Calculated properties

monoclinic Au₂Ag₁₂In₅ (C2/m) by PBEsol -> lowest q = 0 optical phonon frequency ν_opt (minus sign if imaginary) 33.76 cm⁻¹
orthorhombic Au₂Cu(100) slab (Pnma), slab thickness = 8.3 Å by r2SCAN -> vacuum work function 4.80 eV
monoclinic AgAu₃Sn₂Ti₂Te₈ (C2) by r2SCAN -> computed energy gap 0.00 eV
hexagonal CaLaPt₂Ni₆B₂ (P6/mmm), neutral Ca-on-Pt antisite defect, supercell size: 36 atoms by HSEsol (remark: doubtful: the average over energy may be far from the value at the Fermi level itself, and can even change the other way) -> mean density of states in a window of roughly ±0.4 eV centred on E_F 0.267 states/eV per atom
monoclinic CaY₃Zr₂N₆ (C2/m), neutral missing N atom (next to 1 Ca, 3 Y and 2 Zr), supercell size: 36 atoms by r2SCAN+SOC -> mean density of states in a window of roughly ±0.4 eV centred on E_F 0.172 states/eV per atom
trigonal Al₄PAsSb₂(112̄0) slab (P3m1), slab thickness = 8.3 Å by PBEsol -> computed smallest direct gap 1.150 eV
Ba2In2O5 (Ima2), Zn substituting for In (6-fold site), 1 in 8 by r2SCAN+rVV10 -> ΔE_sub 2.28 eV
monoclinic In₅GaAl₂As₈ (Pm), neutral missing Al atom (site 1 of 2), 32-atom cell, chemical potentials of the pure elements by LDA (remark: doubtful: it includes the strain energy of another functional's geometry) -> energy of formation 3.92 eV
rhombohedral SrHgO₂ (R3̄m), In incorporated on the Hg sublattice, substitution level 1/7 by PBEsol -> total magnetization of the cell 0.932 μB, largest single-site spin moment (m_max) 0.170 μB
rhombohedral niobium disulphide (R3m) by rVV10 -> V/N 19.8 Å3/atom
rhombohedral Ag₅Sn (R32), Pb incorporated on the Ag sublattice (next to 10 Ag and 2 Sn), substitution level 1/20 by HSE06 -> mean density of states in a window of roughly ±0.4 eV centred on E_F 0.243 states/eV per atom
orthorhombic SnGe₂ (Pmm2), In incorporated on the Sn sublattice (site 2 of 4), substitution level 1/8 by optB88-vdW (remark: doubtful: it includes the strain energy of another functional's geometry) -> ΔE_sub 0.11 eV
orthorhombic TiRu₂Ni₂Al₃ (Amm2), Co incorporated on the Ru sublattice, doped with 12.5% cobalt by r2SCAN -> a-axis length 2.996 Å, lattice parameter b 11.91 Å, cell parameter along the c axis 5.736 Å, ⟨d_NN⟩ (dopant site, 14-fold coordination) 2.701 Å, ΔV_atom/V_atom -0.840 %
tetragonal NpOSe(100) slab (P4/nmm), slab thickness = 3.8 Å by SOGGA (remark: doubtful: it includes the strain energy of another functional's geometry) -> surface energy per unit area 0.66 J/m²
triclinic Hf₄NbMoC₂N₄ (P1) by HISS+SOC -> mean density of states in a window of roughly ±0.4 eV centred on E_F 0.279 states/eV per atom
tetragonal SrIrBN (P4/nmm), O incorporated on the N sublattice, substitution level 1/8 by HISS (remark: doubtful: the cell isn't fully relaxed) -> mean density of states in a window of roughly ±0.4 eV centred on E_F 0.208 states/eV per atom